Simulation summary

HSE06 on r2SCAN geometries predicts that a Zn atom (bonded to 4 O at 1.91 to 2.03 Å) (the lower in coupling of 2 such) in amorphous InGaZnO4 of low density (5.53 g/cm³) (defect-free, quenched sample 1) (remark: such values missed their lab check; a learned potential made the glass) has a quadrupole coupling C_Q of ⁶⁷Zn of -22.9 MHz.
ωB97M-V//ωB97X-D3(BJ) predicts that the gas-phase ion-pair formation e⁻ + HfOF → HfF⁺ + O⁻ + e⁻ (remark: not checked against measurements; spin-contaminated) has a thermochemical threshold energy at 0 K of 12.73 eV.
transition-state theory on rev-vdW-DF2//r2SCAN+rVV10 gives the etch step (*Ge)2SiCl2 → the surface without it + SiCl2(g) (SiCl2 leaving; once the site has reacted with 1 Cl2; Ge in place of three of the site's Si neighbours) on Si(100) 2×1 with both atoms of every dimer bearing one Cl (1.18 nm² supercell) (remark: r2SCAN+rVV10 missed its lab check on barriers; includes the strain of a crowded layer; the products lie above the transition state; the saddle may be that of another motion) a log10 of the rate constant of crossing the barrier in s⁻¹ (25 °C) of 3.5, a log10 of the rate constant of crossing the barrier in s⁻¹ (250 °C) of 8.2 and a log10 of the rate constant of crossing the barrier in s⁻¹ (600 °C) of 10.7.
a collision-limit estimate on CCSD(T)//PBE0-D3(BJ) predicts that the gas-phase reaction Hf(MeCp)F3 → Hf(MeCp)F2 + F (remark: not checked against measurements) has a log10 of an upper bound on the high-pressure rate constant in s⁻¹ (200 °C) of -55.3, a log10 of an upper bound on the high-pressure rate constant in s⁻¹ (300 °C) of -42.7 and a log10 of an upper bound on the high-pressure rate constant in s⁻¹ (400 °C) of -33.8.